Task: estimate the r2SCAN+rVV10 result for the reaction Ru(tmm)(CO)3 → Ru(tmm)(CO)2* + CO (Ru(tmm)(CO)3 = tricarbonyl(trimethylenemethane)ruthenium) on hydroxylated monoclinic HfO₂(1̄11) surface with 2.3 terminal and 2.3 bridging OH groups per nm² (1.31 nm² cell).
Answer: dTS(Ru–O) of the bond formed in the reaction 2.74 Å, dTS(Ru–C) of the bond cleaved in the reaction 2.56 Å and lower bound on the magnitude of the imaginary vibrational frequency at the transition state 115 cm^-1